DFT results

When Ca solute atom at an Ru lattice site near the I1 SF on (0001) of ruthenium (Ru) (space group P6₃/mmc, no. 194) is calculated with r²SCAN (remark: not checked against measurements; the reference site may not be converged), the ΔE_seg (site adjacent to the fault plane, nearest position, negative = segregation favored) is -0.635 eV.